Computed values

With r²SCAN, we obtain for KBaMo6Te6 (potassium barium molybdenum telluride) (space group P-6) a θ_D from the mean sound velocity of 213.4 K.